compound	symmetry	functional	result
Ti7Sn3O20	Cmmm	r²SCAN	Δa/a (%) per 1% ΔV/V 0.41; percentage b-axis strain at 1% volumetric strain 0.40; percent c-axis strain at 1% volumetric strain 0.20
Sr3Ga3Ge2NbO14	P321	r²SCAN	Δa/a (%) per 1% ΔV/V 0.39; percent c-axis strain at 1% volumetric strain 0.22
SrGe2O5	P-1	r²SCAN	Δa/a (%) per 1% ΔV/V 0.51; percentage b-axis strain at 1% volumetric strain 0.18; percent c-axis strain at 1% volumetric strain 0.22
WC-type ZrTe	-	r²SCAN	Δa/a (%) per 1% ΔV/V 0.43; percent c-axis strain at 1% volumetric strain 0.15
LaSn	Cmcm	r²SCAN	Δa/a (%) per 1% ΔV/V 0.28; percentage b-axis strain at 1% volumetric strain 0.35; percent c-axis strain at 1% volumetric strain 0.37
CaTeO4	Pbcn	r²SCAN	Δa/a (%) per 1% ΔV/V 0.56; percentage b-axis strain at 1% volumetric strain 0.24; percent c-axis strain at 1% volumetric strain 0.20
Sr2Ru3O10	P-1	r²SCAN	Δa/a (%) per 1% ΔV/V 0.08; percentage b-axis strain at 1% volumetric strain 1.23; percent c-axis strain at 1% volumetric strain 0.16
InGaAlSb3	Imm2	r2SCAN+rVV10	Δa/a (%) per 1% ΔV/V 0.34; percentage b-axis strain at 1% volumetric strain 0.34; percent c-axis strain at 1% volumetric strain 0.32